Calculated properties

- P6_3/mmc Hf(10-10)/P4_2/mnm ZnSb2O6(101) interface: r²SCAN+rVV10 with HSE06 band edges (remark: this method failed a lab check: a barrier's change between two metals on one substrate) electron barrier -0.390 eV, hole barrier 3.20 eV
- Pm-3m MgAg(100)/Fm-3m MgO(100) interface: r²SCAN+rVV10 with HSE06 band edges (remark: this method failed a lab check: a barrier's change between two metals on one substrate) electron barrier 3.54 eV, hole barrier 3.15 eV
- monolayer GeSe on NbC(100): r²SCAN+rVV10 with HSE06 band edges (remark: this method failed a lab check: a barrier's change between two contacts, against spectra) electron barrier 0.523 eV, hole barrier 1.35 eV
- C2/m NbAs2(001)/P-3m1 CaO2H2(0001) interface: r²SCAN+rVV10 with HSE06 band edges (remark: this method failed a lab check: a barrier's change between two metals on one substrate) electron barrier 0.935 eV, hole barrier 5.21 eV